Formula  System  Method  Remark  Result
isolated neutral La–Ta atom pair  head-on approach along the lowest potential curve found, at the stated c.m. energy  scalar-relativistic CCSD(T)  not checked against measurements  closest-approach distance at 1000 eV 0.755 angstrom
one excess La atom in methyl-terminated silicate glass (SiCOH) having 2 methyl groups per 3 Si atoms  total cell charge +1, mean over cells of the lowest-energy site  r2SCAN  the glass is a bond-switching model  Bader charge on the La atom 2.21 e; total spin moment of the cell 0 μ_B